Simulation summary

Calculations on Mg3SSe2 [Immm] (-2% isotropic strain within the (001) plane) with r²SCAN+rVV10 yield a volume of 19 Å³/atom. With r²SCAN+SOC, we obtain for AuNb [Cmme] a volume of 18 Å³/atom.